Calculated properties

With r2SCAN, we obtain for Na₄BrCl₃ in Pm-3m, No. 221 an enthalpy of mixing ΔH_mix from the Fm-3m end members NaBr and NaCl of 10.37 meV/atom.

Calculations on Na2BrCl in P4/mmm with SOGGA yield an enthalpy of mixing ΔH_mix from the Fm-3m end members NaBr and NaCl of 11.85 meV/atom.